- CeOBr2 in P21/m: r2SCAN+rVV10 bromine 4p occupation number per atom 5.2, occupied Br 4p band center relative to the valence band maximum -1.24 eV
- Th2ZrB6C3 in P6/mmm: DFT (r2SCAN) boron 2p occupation number per atom 2.4, B 2p-band center vs. EF (occupied states) -4.97 eV, carbon 2p occupation number per atom 3.2, C 2p-band center vs. EF (occupied states) -4.83 eV
- rhodium boride Rh3B in Imm2, No. 44: DFT (r2SCAN) rhodium 4d occupation number per atom 8.2, Rh 4d-band center vs. EF (occupied states) -3.00 eV, boron 2p occupation number per atom 2.3, B 2p-band center vs. EF (occupied states) -4.91 eV
- rubidium plutonium oxide Rb5Pu3O12 in P-62m, No. 189: r2SCAN+U oxygen 2p occupation number per atom 4.6, O 2p-band center vs. EF (occupied states) -3.22 eV